With GGA-PBEsol, we obtain for InGa<sub>2</sub>N<sub>2</sub>As (Imm2) a formation energy of -0.20 eV/atom.
With r²SCAN, we obtain for Ba<sub>2</sub>Cu (P-3m1) a formation energy of 0.07 eV/atom.
Calculations on Ag<sub>5</sub>AuIn<sub>2</sub> (I4/mmm) with HSE (remark: doubtful: it includes the strain energy of another functional's geometry) yield a formation energy of -0.09 eV/atom.
With GGA-PBEsol, we obtain for tantalum diarsenide (TaAs<sub>2</sub>) (P6<sub>4</sub>22) a formation energy of -0.18 eV/atom.
With PET-OMAD-S (machine-learned potential), we obtain for Sc2InAl3N6 (P-3m1) a formation energy of -1.28 eV/atom.
Calculations on Ca2VI6 (P-31m) with vdW-DF2 yield a formation energy of -1.59 eV/atom.
With GGA-PBEsol, we obtain for ScZnRhO4 (Imma) a formation energy of -1.99 eV/atom.
With MACE-MPA-0 (machine-learned potential), we obtain for Au<sub>6</sub>InSn (P-6m2) a formation energy of -0.09 eV/atom.
With WC, we obtain for ordered CGe<sub>0.5</sub>Si<sub>4.5</sub> (P3m1) (remark: doubtful: it includes the strain energy of another functional's geometry) a formation energy of 0.30 eV/atom.
With TPSS, we obtain for Ti<sub>4</sub>B<sub>2</sub>PSe (P-6m2) (remark: doubtful: it includes the strain energy of another functional's geometry) a formation energy of -0.92 eV/atom.
With GAM, we obtain for CuAuAl<sub>2</sub>O<sub>4</sub> (P-6m2) (1 + 1 superlattice) a formation energy of -1.52 eV/atom.
Calculations on Y2InSc3O6 (C2/m) with GGA-PBEsol yield a formation energy of -2.55 eV/atom.
Calculations on InAl<sub>2</sub>S<sub>3</sub> (C2/m) with PET-OMat-S+D3(BJ) (machine-learned potential) yield a formation energy of -0.78 eV/atom.
Calculations on MgPb<sub>3</sub>Sn<sub>2</sub>Te<sub>6</sub> (C2/m) with GGA-PBEsol yield a formation energy of -0.41 eV/atom.
With HSE, we obtain for LaLuV<sub>2</sub>O<sub>8</sub> (I-4m2) a formation energy of -3.11 eV/atom.
Calculations on Au<sub>2</sub>AgBi<sub>3</sub>In<sub>2</sub> (C222) with optB88-vdW (remark: doubtful: it includes the strain energy of another functional's geometry) yield a formation energy of 0.08 eV/atom.
Calculations on dipotassium sulfite (K<sub>2</sub>SO<sub>3</sub>) (P-3m1) with r²SCAN yield a formation energy of -1.87 eV/atom. In experiments on it, the formation enthalpy is -266.9 kcal/mol (298 K).
With LDA, we obtain for HfPtZn2 (F-43m) a formation energy of -0.58 eV/atom.
With SevenNet-l3i5 (machine-learned potential), we obtain for ordered SrPtSi<sub>1.5</sub>Ge<sub>1.5</sub> (C2) a formation energy of -0.64 eV/atom.
With PET-OMAD-S (machine-learned potential), we obtain for NbMoB2 (Amm2) a formation energy of -0.71 eV/atom.
With r²SCAN, we obtain for AgC2S2O6F6 (P-1) (remark: doubtful: it includes the strain energy of another functional's geometry) a formation energy of -1.36 eV/atom.
With r²SCAN, we obtain for CaMn<sub>2</sub>Sb<sub>2</sub> (P2<sub>1</sub>/m) (remark: doubtful: it relaxed to a cell whose proportions differ from the given one's by over 8%) a formation energy of -0.54 eV/atom.
Calculations on CsPbCO<sub>3</sub>F (P-6m2) with RPA@r2SCAN yield a formation energy of -1.90 eV/atom.
With optPBE-vdW, we obtain for RbNaCdF6 (P312) (remark: doubtful: a missing or small moment may come from starting with too little spin, or none) a formation energy of -2.02 eV/atom.
With r2SCAN+SOC, we obtain for HfAgPtZn (I-4m2) a formation energy of -0.50 eV/atom.
Calculations on NaCd2InSe2S2 (Fmm2) with LDA yield a formation energy of -0.71 eV/atom.
With revTPSS, we obtain for ordered Cd<sub>0.25</sub>Zn<sub>0.75</sub>O (P-4m2) a formation energy of -1.24 eV/atom.
With PET-OMAD-S (machine-learned potential), we obtain for ordered Cd<sub>0.75</sub>Zn<sub>0.25</sub>Se<sub>0.25</sub>Te<sub>0.75</sub> (R3m) a formation energy of -0.42 eV/atom.
Calculations on W<sub>7</sub>Ag (C2/m) with SCAN+rVV10 (remark: doubtful: it includes the strain energy of another functional's geometry) yield a formation energy of 0.32 eV/atom.
With rVV10, we obtain for ordered Zr<sub>0.5</sub>Ti<sub>1.5</sub>PSe<sub>2</sub> (Pm) a formation energy of -1.14 eV/atom.
Calculations on AgInTe<sub>2</sub>O<sub>8</sub> (C2/m) with MACE-MPA-0 (machine-learned potential) yield a formation energy of -1.01 eV/atom.
Calculations on Mg3YAu4 (P4/mmm) with PET-OMAD-S (machine-learned potential) yield a formation energy of -0.66 eV/atom.